[DFT (PBEsol)] (11-20) PdCo2La6 surface (P-31m, #162), t_film = 7.0 Å: surface energy σ = 0.91 J/m^2
[PET-OMat-S (machine-learned potential)] (010) Al6Cu2NiPt surface (Cm, #8), t_film = 6.2 Å: surface energy σ = 1.29 J/m^2
[DFT (r2SCAN)] Ba2MgAs2 (Cmc21), (100) surface, 9.1 Å film: surface energy σ = 0.81 J/m^2
[PET-OMAD-S (machine-learned potential)] (010) CuAuCs2Se2 surface (C2/m, #12), t_film = 8.1 Å: surface energy σ = 0.25 J/m^2
[DFT (PBEsol)] InAlSe2 (P-1), (100) surface, 4.9 Å film: surface energy σ = 0.16 J/m^2
[HISS] (100) SnGaAu4Sb2 surface (I4/mmm, #139), t_film = 8.4 Å (remark: doubtful: it includes the strain energy of another functional's geometry): surface energy σ = 0.35 J/m^2
[r2SCAN+SOC] (10-10) Cu6La2Sr surface (P6/mmm, #191), t_film = 19.1 Å (remark: doubtful: it includes the strain energy of another functional's geometry): surface energy σ = 1.20 J/m^2
[HISS+SOC] (010) ordered Pb2CdS1.5Se1.5 surface (C2/m, #12), t_film = 18.5 Å (remark: doubtful: it includes the strain energy of another functional's geometry): surface energy σ = 0.33 J/m^2
[HISS] (10-11) Ag2Ti surface (P6/mmm, #191), t_film = 8.9 Å (remark: doubtful: it includes the strain energy of another functional's geometry): surface energy σ = 1.17 J/m^2
[DFT (r2SCAN)] RbCaF3 (P4/mbm), (100) surface, 12.5 Å film: surface energy σ = 0.58 J/m^2
[DFT (r2SCAN)] (001) GaCuOS surface (P21/c, #14), t_film = 14.7 Å: surface energy σ = 0.70 J/m^2
[DFT (PBEsol)] (001) PaCs2F7 surface (C2/c, #15), t_film = 13.9 Å: surface energy σ = 0.14 J/m^2